Simulation summary

With r2SCAN molecular dynamics, we obtain for the recoil ejection of O from the surface of bare bixbyite In2O3(111) (kick along the outward normal to the O atom, which has 4 O-In bonds to the surface and lies 1.36 Å below the highest atom, 1.78 nm² cell at 0 K) (remark: not checked against measurements; from the kinematics of one elastic head-on hit from behind, so not a sputtering threshold) a minimum He ion energy to give the threshold recoil of 11.5 eV, a minimum Ne ion energy to give the threshold recoil of 7.48 eV, a minimum Ar ion energy to give the threshold recoil of 9.04 eV, a minimum Kr ion energy to give the threshold recoil of 13.7 eV, a minimum Xe ion energy to give the threshold recoil of 19.1 eV and a minimum electron energy to give the threshold recoil of 51.3 keV.
With r2SCAN molecular dynamics, we obtain for the recoil ejection of Ti from the surface of initially clean TiN(100) in which N is replaced by 2 O, 5.6 per square nanometre (kick along the outward normal to the Ti atom, which has 1 Ti-N and 4 Ti-O bonds to the surface and is outermost, 0.71 nm² cell at 0 K) (remark: not checked against measurements; the free atom's calculated spin isn't the real one's; from the kinematics of one elastic head-on hit from behind, so not a sputtering threshold) a minimum He ion energy to give the threshold recoil of 50.4 eV, a minimum Ne ion energy to give the threshold recoil of 17.2 eV, a minimum Ar ion energy to give the threshold recoil of 14.5 eV, a minimum Kr ion energy to give the threshold recoil of 15.5 eV, a minimum Xe ion energy to give the threshold recoil of 18.3 eV and a minimum electron energy to give the threshold recoil of 251 keV.
Calculations on the recoil ejection of I from the surface of H-terminated Si(100)-(2×1) (initially one H per dimer atom) with 3.4 H atoms per nm² replaced by I (outermost I coordinated to 1 Si of the surface, kicked straight out along the normal, lateral cell area 1.18 nm², 0 K) with r2SCAN molecular dynamics (remark: this method missed its lab check on differences between elements' cohesive energies; from the kinematics of one elastic head-on hit from behind, so not a sputtering threshold) yield a minimum He ion energy to give the threshold recoil of 35.3 eV, a minimum Ne ion energy to give the threshold recoil of 8.84 eV, a minimum Ar ion energy to give the threshold recoil of 5.75 eV, a minimum Kr ion energy to give the threshold recoil of 4.37 eV, a minimum Xe ion energy to give the threshold recoil of 4.19 eV and a minimum electron energy to give the threshold recoil of 202 keV.
With r2SCAN molecular dynamics, we obtain for the recoil ejection of Ga from the surface of bare GaSb(110) (kick along the outward normal to the Ga atom, which has 3 Ga-Sb bonds to the surface and lies 0.77 Å below the highest atom, 1.58 nm² cell at 0 K) (remark: not checked against measurements; from the kinematics of one elastic head-on hit from behind, so not a sputtering threshold) a minimum He ion energy to give the threshold recoil of 25.5 eV, a minimum Ne ion energy to give the threshold recoil of 7.52 eV, a minimum Ar ion energy to give the threshold recoil of 5.65 eV, a minimum Kr ion energy to give the threshold recoil of 5.28 eV, a minimum Xe ion energy to give the threshold recoil of 5.78 eV and a minimum electron energy to give the threshold recoil of 146 keV.